When trigonal CoPtF<sub>6</sub> (space group P-31c) (T/K = 300) is calculated with r2SCAN+U, the κ<sub>L</sub> along a in a single 100 nm grain is 3.9 W/(m K), the b-axis lattice thermal conductivity of a single 100 nm grain is 3.9 W/(m K) and the c-axis lattice thermal conductivity of a single 100 nm grain is 5.8 W/(m K).
We ran r²SCAN on rhombohedral Y<sub>6</sub>SeO<sub>12</sub> (space group R-3) (T/K = 600) and found that its cubic-to-harmonic force ratio in percent at classical thermal displacements is 18, its four-phonon share of heat-carrying phonon scattering in per cent is 9 and its percentage of lattice thermal conductivity from wave-like tunnelling is 20.
When HfZr4C5 (space group I4/mmm) is calculated with r²SCAN, the atomic volume is 13.0 Å^3/atom.
We ran r²SCAN on hexagonal Zr<sub>5</sub>AgSn<sub>3</sub> (space group P6<sub>3</sub>/mcm) and found that its percent a-axis strain at 1% volumetric strain is 0.32 and its per cent change in c-axis length for a unit-cell volume change of 1 per cent is 0.36.
When orthorhombic Sr<sub>2</sub>ZrO<sub>4</sub> (space group Pbam) is calculated with r²SCAN, the electron polaron coupling constant α is 2.95, the electron polaron binding energy E<sub>p</sub> is 187 meV, the polaron mass for electrons is 1.5 m_e, the valence-band Fröhlich constant is 5.57 and the effective longitudinal optical phonon frequency is 61 meV.
When mobile electrons in monoclinic Sr<sub>3</sub>Si<sub>2</sub>P<sub>4</sub> (space group C2/c) is calculated with r2SCAN+SOC, the thermopower at 900 K for a doping level of 1e+18 cm⁻³ is -608 uV/K, the thermopower at 900 K for a doping level of 1e+19 cm⁻³ is -416 uV/K, the thermopower at 900 K for a doping level of 1e+20 cm⁻³ is -233 uV/K and the thermopower at 900 K for a doping level of 1e+21 cm⁻³ is -88 uV/K.
When holes in monoclinic SrGe<sub>2</sub>O<sub>5</sub> (space group C2/c) is calculated with r2SCAN+SOC, the thermopower at 600 K for a doping level of 1e+18 cm⁻³ is 782 uV/K, the thermopower at 600 K for a doping level of 1e+19 cm⁻³ is 584 uV/K, the thermopower at 600 K for a doping level of 1e+20 cm⁻³ is 386 uV/K and the thermopower at 600 K for a doping level of 1e+21 cm⁻³ is 189 uV/K.
When holes in Fe2P-type Pt<sub>2</sub>Ge is calculated with r2SCAN+SOC (remark: The undoped crystal's own electrons and holes change the coefficient by 10 μV/K or more up to 10²¹ per cm³ at 300 K, up to 10²¹ at 600 K and up to 10²¹ at 900 K, and the second set's often at heavier doping and lower temperature too. Those values hang on the overlap, and on giving electrons and holes the same relaxation time. HSE06 gives these bands no gap), the thermopower at 300 K for a doping level of 1e+18 cm⁻³ is 3 uV/K, the thermopower at 300 K for a doping level of 1e+19 cm⁻³ is 3 uV/K, the thermopower at 300 K for a doping level of 1e+20 cm⁻³ is 3 uV/K and the thermopower at 300 K for a doping level of 1e+21 cm⁻³ is 3 uV/K.
We ran r²SCAN on rhombohedral Cs<sub>2</sub>LiAl<sub>3</sub>F<sub>12</sub> (space group R-3m) and found that its band center of the strongest IR absorption is 551 cm⁻¹, its maximum IR mode intensity is 1354 km/mol, its total intensity of the IR-active modes is 5450 km/mol and its maximum polar-mode LO frequency ω<sub>LO</sub> is 785 cm⁻¹.
When electrons in Y3Ag3TeS8 (space group R-3m) is calculated with HSE06+SOC, the thermopower at 300 K for a doping level of 1e+18 cm⁻³ is -514 uV/K, the thermopower at 300 K for a doping level of 1e+19 cm⁻³ is -318 uV/K, the thermopower at 300 K for a doping level of 1e+20 cm⁻³ is -140 uV/K and the thermopower at 300 K for a doping level of 1e+21 cm⁻³ is -34 uV/K.
When tetragonal Ti<sub>2</sub>MnRh<sub>2</sub>CuGa<sub>2</sub> (space group P-4m2) is calculated with r²SCAN, the λ<sub>e</sub>-ph is 0.20, the relative contribution of the three lowest phonon branches to λ is 30 %, the SC transition temperature (Tc) is 0.00 K, the T<sub>c</sub> (anisotropic) is 0.00 K, the electronic heat capacity coefficient renormalised by electron-phonon coupling is 7.0 mJ/(K² mol of formula units) and the N(E<sub>F</sub>) for both spins is 0.31 per eV per atom.
We ran r2SCAN+U and HSE06 on double perovskite Ba2MnMoO6 (space group Fm-3m) and found that its band center of the strongest IR absorption is 557 cm⁻¹, its maximum IR mode intensity is 4205 km/mol, its total intensity of the IR-active modes is 12108 km/mol and its maximum polar-mode LO frequency ω<sub>LO</sub> is 712 cm⁻¹.
We ran HSE06+SOC on electrons in Nb2Ir2InSb (space group I-42d) and found that its thermopower at 300 K for a doping level of 1e+18 cm⁻³ is -443 uV/K, its thermopower at 300 K for a doping level of 1e+19 cm⁻³ is -254 uV/K, its thermopower at 300 K for a doping level of 1e+20 cm⁻³ is -100 uV/K and its thermopower at 300 K for a doping level of 1e+21 cm⁻³ is -21 uV/K.
We ran r²SCAN on hexagonal SrGaSbO (space group P6<sub>3</sub>mc) and found that its band center of the strongest IR absorption is 282 cm⁻¹, its maximum IR mode intensity is 858 km/mol, its total intensity of the IR-active modes is 1904 km/mol and its maximum polar-mode LO frequency ω<sub>LO</sub> is 619 cm⁻¹.
We ran r2SCAN+SOC on holes in triclinic ordered Ge<sub>0.1875</sub>Si<sub>0.8125</sub> (space group P1) (remark: The undoped crystal's own electrons and holes change the coefficient by 10 μV/K or more up to 10¹⁹ per cm³ at 900 K, and the second set's often at heavier doping and lower temperature too. Those values hang on the gap, and on giving electrons and holes the same relaxation time. r2SCAN usually makes a gap too narrow. HSE06 gives these bands a gap of 1.06 eV) and found that its thermopower at 900 K for a doping level of 1e+18 cm⁻³ is 173 uV/K, its thermopower at 900 K for a doping level of 1e+19 cm⁻³ is 421 uV/K, its thermopower at 900 K for a doping level of 1e+20 cm⁻³ is 250 uV/K and its thermopower at 900 K for a doping level of 1e+21 cm⁻³ is 85 uV/K.
We ran r2SCAN+SOC on mobile electrons in tetragonal RbCuO (space group I4/mmm) and found that its thermopower at 600 K for a doping level of 1e+18 cm⁻³ is -561 uV/K, its thermopower at 600 K for a doping level of 1e+19 cm⁻³ is -365 uV/K, its thermopower at 600 K for a doping level of 1e+20 cm⁻³ is -186 uV/K and its thermopower at 600 K for a doping level of 1e+21 cm⁻³ is -57 uV/K.
When rhombohedral Bi<sub>2</sub>Te<sub>3</sub> is calculated with r2SCAN+rVV10, the root mean square atomic displacement (Bi, ∥ c, 298 K) is 0.134 Å, the r.m.s. amplitude of thermal vibration of Bi transverse to the c-axis at T = 298 K is 0.110 Å, the root mean square atomic displacement (Te, ∥ c, 298 K) is 0.117 Å and the r.m.s. amplitude of thermal vibration of Te transverse to the c-axis at T = 298 K is 0.103 Å.
When orthorhombic Sr<sub>5</sub>P<sub>4</sub> (space group Cmce) is calculated with HSE06+SOC, the undoped conductivity σ divided by scattering time τ at 900 K is 0.0017 ×10¹⁸ per Ω m s.
We ran r2SCAN+U on pyrochlore Tl<sub>2</sub>Mn<sub>2</sub>O<sub>7</sub> (T/K = 600) and found that its wavenumber below which vibrational modes carry 50% of the heat current is 60 cm⁻¹ and its wavenumber below which vibrational modes carry 90% of the heat current is 456 cm⁻¹.
When monoclinic LaNbO<sub>4</sub> (space group P2/c) is calculated with HSE06, the optical dielectric constant is 4.28, the refr. index is 2.07, the linear birefringence is 0.107, the below-gap reflectance is 0.121 and the electronic polarizability volume is 10.3 Å³ per formula unit. Measurements on LaNbO4 (C2/c) find a refractive index of 2.087 (at 589 nm, least principal value).
We ran r²SCAN on monoclinic La<sub>2</sub>Ti<sub>4</sub>O<sub>11</sub> (space group C2/c) and found that its first-neighbor distance r(Ti–O) is 1.76 Å and its first-neighbor distance r(La–O) is 2.40 Å.
We ran r²SCAN on triclinic ZnAs (space group P-1) (T/K = 300) and found that its cubic-to-harmonic force ratio in percent at classical thermal displacements is 22, its four-phonon share of heat-carrying phonon scattering in per cent is 23 and its percentage of lattice thermal conductivity from wave-like tunnelling is 2.
When holes in TeOF2 (space group P21) is calculated with HSE06+SOC, the thermopower at 300 K for a doping level of 1e+18 cm⁻³ is 631 uV/K, the thermopower at 300 K for a doping level of 1e+19 cm⁻³ is 433 uV/K, the thermopower at 300 K for a doping level of 1e+20 cm⁻³ is 239 uV/K and the thermopower at 300 K for a doping level of 1e+21 cm⁻³ is 79 uV/K.
When 2H epsilon-GaSe is calculated with r2SCAN+rVV10 and r2SCAN (remark: signs depend on the cell's orientation), the d<sub>22</sub> is 2.0 pC/N.